Simulation summary

r2SCAN meta-GGA run on wurtzite cadmium monosulfide (No. 186), W at the Cd position, 1/18 substitution (remark: doubtful) finished: substitution energy = 4.27 eV